reaction Co(iPr-amd)* + O* → Co* + CH3CH(CH3)NC(CH3)(O)NCH(CH3)CH3* on Co(0001), iPr-amd: N,N'-diisopropylacetamidinate
functional: RPBE//rev-vdW-DF2
remark: the path's real top is probably higher; only an estimate, as no saddle converged
E_act vs. separately adsorbed reactants: 2.33 eV

indium phosphide, tungsten replacing indium, ground-state configuration in each charge state
functional: DFT-r2SCAN
relaxation volume of the defect with charge 0: -9.9 Å³
rate of change of formation energy with (001) in-plane biaxial tensile strain at charge 0: 38 meV/%
∂E_form/∂ε for [110] uniaxial loading with free lateral relaxation, tensile strain positive, charge 0: 19 meV/%

α-niobium dioxide, carbon replacing oxygen, 16f site, 3-fold Nb coordination, ⟨d⟩ = 2.04 Å
functional: DFT-HSE06
remark: a lower state may be missing; a charge may not be stable
acceptor ionization energy (0/−1): 0.99 eV
(0/−1) CTL below the CBM: 0.51 eV
(−1/−2) CTL above the VBM: 1.06 eV
(−1/−2) CTL below the CBM: 0.44 eV

amorphous SiBCN with 8% H (modelled as Si28B24N54C8H10), reaction B-N + CH3OH → B-OCH3 + H-N of one molecule with one B-N bond, at one 1.43 Å bond picked as typical, with the attacked B bonded to 2 N and 1 C, and the leaving N to 2 B and 1 Si at angles of 107° and 120° to the bond
functional: r2SCAN+rVV10
remark: the glass is a bond-switching model; other bonds change too; this glass's gap and easiest reactions may be those of defects; the attacked bond doesn't fully break
ZPVE contribution to the reaction energy ΔE_r (w.r.t. the gas-phase reactant and guest-free glass): 0.14 eV

θ-alumina, sulfur replacing oxygen adjacent to the oxygen vacancy, at the lowest point of the migration energy curve
functional: DFT-HSE06
remark: a rival form or path lies close; not checked against measurements
lowest principal elastic dipole moment at charge +2 and E_F = E_v (positive sign: defect expands the lattice): 13.3 eV
second-largest principal value of the elastic dipole tensor P_ij at q = +2 with the Fermi level at the valence band edge (positive sign for expansion): 20.0 eV
highest elastic dipole principal value for the defect with charge +2, Fermi level at the top of the valence band (expansion positive): 30.9 eV

aluminum nitride, titanium replacing aluminum adjacent to zirconium replacing aluminum, charge -1, spin 1/2, about Cs symmetry, nucleus: Al with 4 N at 1.84 to 1.90 Å, 3.27 Å from the atom with the most spin, mean of 2 alike
functional: DFT-HSE06
remark: the ground state is unsure
quadrupole coupling constant C_Q(²⁷Al): -2.85 MHz
η_EFG: 0.77
site spin magnetisation (Voronoi-cell integration): 0.006 electrons
atomic s spin population ρ_s (PAW sphere): 0.002 electrons
integrated p spin density inside the atomic PAW sphere: 0.002 electrons
integrated d spin density inside the atomic PAW sphere: 0.001 electrons

interstitial O atom close to the interface between SiO2 and 4H-SiC(11-20), d = 0.6 Å from interface 1 into a-SiO2, bonding: 2 Si (q = +2), 2 Si (q = -2)
functional: DFT-HSE06
remark: one site in one model; a metastable level; its rebonding leaves an atom further out short of a bond; the defect moves or rebonds away from this site; its depth differs with its charge; this method missed its lab check; includes rebonding
ΔQ between the relaxed geometries of charge states 0 and -1: 23.0 amu^½ Å

CaF2 (space group Fm-3m), La on Ca's site, net spin 0 μB at charge -1 and 1 μB at charge -2
functional: DFT-r2SCAN
remark: one charge would lose its carrier to a band; such energies were too low in their lab check
vertical photoionization energy for electron emission from charge state -2: 0.85 eV
vertical emission energy for radiative capture of a hole by the defect in charge state -2: 7.18 eV

monoclinic hafnium oxide (space group P21/c, #14), nitrogen replacing oxygen, Wyckoff 4e, first shell of 3 Hf + 1 O, mean neighbour distance 2.19 Å, atoms exchanged with the pure elements
functional: DFT-HSE06
remark: not checked against measurements
defect formation energy ΔH_D,q (q = +4, E_F = E_V): -0.46 eV

Ga dangling bond with two Sb and one O back-bond near the Al2O3/Ga-terminated GaSb(001) interface, 0.2 Å into the GaSb from interface 1, the upper cation-terminated (001) face of GaSb against Al2O3, total charge 0, reaction: Ga• + H2O → Ga-OH + H
functional: RPBE
remark: one path at one site in one model; more than one step, with one saddle converged; the released atom ends up bonded, not free; the products have a lower arrangement; not checked against measurements
back-reaction barrier, E_b,rev: 0.57 eV

tetragonal copper dialuminide (space group I4/mcm, #140), freestanding (101) thin film (t = 1.12 nm), 18 atomic layers thick, terminated on each side by Al 0.34 Å above the next Cu plane before relaxation, ordered top-side Cl adsorption at 4.3×10¹⁴ atoms/cm²
functional: PBEsol on rescaled r2SCAN geometries
electronic density of states D(E_F) per atom of the conducting material: 0.308 states/(eV atom)

bare Ge(100), with buckled dimers (p(2×2)), surface Ge atom (bonded to 3 Ge, and to Al of the adsorbate; 0.3 Å below the adsorbate-free surface's top heavy atom) beside intact adsorbed AlMe2Cl, coverage 0.78 per nm²
functional: r2SCAN+rVV10
remark: at best metastable, as a reacted form is lower
lower end of the Ge–Ge bond-length range: 2.47 Å
longest Ge–Ge bond length: 2.49 Å
Ge–Al bond length to the adsorbate: 2.56 Å

breaking of the Hf–O bond of cluster Hf(OH)3–OY(OH)2(H2O) (model of doped or mixed HfO2) by H2O2 in water without cleaving the O–O bond of H2O2, plus 3 explicit H2O, etchant conc. 1 M, route beginning with attachment of the incoming group to the metal
functional: LC-ωPBE-D3(BJ)/SMD//B3LYP-D4
remark: this method missed its lab check; the change with temperature is unreliable; the metal has fewer neighbors than in many solids, so may react far more easily than its film; the metal may hold too few waters; ωB97M-V's barriers on metals are below measured ones; forms with a further bridge, which can be much lower, were left out
log10 k (Eyring, per bond, k in s⁻¹, 80 °C, 1 M etchant): 3.8

interstitial O2 molecule in amorphous In-Ga-Zn oxide (In:Ga:Zn = 3:1:2)
functional: HSE06 (relaxed in HSE06)
remark: a learned potential made the glass; not checked against measurements, and a related check on crystals missed
spread (standard deviation) of the effective U across sites neighbouring voids: 0.45 eV

an adatom of Nb on free-standing monolayer 2H-MoS2
functional: dielectric-dependent range-separated hybrid r2SCAN
remark: the same atoms are lower as another defect; a charge is only barely stable; such values missed their lab check
acceptor ionization energy (0/−1): 2.72 eV
(0/−1) CTL below the CBM: 0.03 eV
(0/-1) charge transition level relative to the vacuum level: -3.94 eV

ordered Hf0.5Zr0.5O2 (space group Pc, #7), carbon replacing oxygen adjacent to hydrogen in an interstitial position, 2Hf+1Zr-coordinated O site (mean 2.11 Å), net spin polarization 1 μB in the 0 charge state and 0 μB in the -1 charge state, -1 state taken in its metastable configuration
functional: DD-r2SCAN
remark: one charge is never the lowest (negative U); the host also self-traps holes; such values missed their lab check
luminescence band width at 0 K for capture of a hole by the defect with charge -1: 0.50 eV